Calculated properties

r²SCAN predicts that Br on N's site in YAl3N4 [Cm] (an ordered alloy, on the 2a site with 4 Al neighbours at a mean 2.02 Å) has a Q_Bader(Br), q = +2 of -0.93 e. r²SCAN+rVV10 predicts that selenium-site bromine (Br(Se)) in ordered GeSe₀.₇₅S₀.₂₅ [P-1] (chemically ordered alloy, 2i site, 3 Ge neighbors, mean bond length 2.56 Å) has a Q_Bader(Br), q = +1 of -0.51 e and a Q_Bader(Br), q = -1 of -0.58 e.